TiN(100)/DyCl3(001) contact by r2SCAN+rVV10 with HSE06 band edges (remark: this method failed a lab check: a barrier's change between two metals on one substrate; 4f levels left out) → Schottky barrier height for electrons 0.195 eV, Schottky barrier height for holes 4.59 eV
PtSi(100)/AlN(0001)A contact, lattice match 2 by r2SCAN+rVV10 with HSE06 band edges (remark: this method failed a lab check: a barrier's change between two metals on one substrate) → Schottky barrier height for electrons 2.42 eV, Schottky barrier height for holes 3.23 eV
W(110)–baddeleyite-structured ZrO2(001) interface by r2SCAN+rVV10 with HSE06 band edges → Schottky barrier height for electrons 1.15 eV
P63/mmc Ti(10-10) on P63mc AlN(11-20), fit 2 by r2SCAN+rVV10 with HSE06 band edges (remark: this method failed a lab check: a barrier's change between two metals on one substrate) → Schottky barrier height for electrons 2.80 eV, Schottky barrier height for holes 2.84 eV